1. β-gallium(II) sulfide, -1.5% biaxial strain parallel to (0001): PBE+D3(BJ) E$_{strained}$ − E$_{unstrained}$ 4.226 meV atom⁻¹, avg. in-plane stress (+ = tension) -2.150 GPa
2. InGaS$_{2}$ (space group Pm): PBE+D3(BJ) theoretical density 4.364 g/cm3, mean nearest-neighbor separation 2.379 Å, a-axis length 6.463 Å, lattice parameter b 3.709 Å, unit-cell parameter c 8.179 Å, ∠(a, c) of the conventional cell 105.2 deg
3. LiCaCrF6 (space group P-31c): PBE+U highest spin magnetic moment among all atomic sites 2.892 μ_B
4. NaLaScNbO$_{6}$ (space group C2/m), uniaxially strained by +2% along [100]: PBEsol E$_{strained}$ − E$_{unstrained}$ 3.344 meV atom⁻¹, longitudinal stress in uniaxial tension (+) or compression (−) 4.397 GPa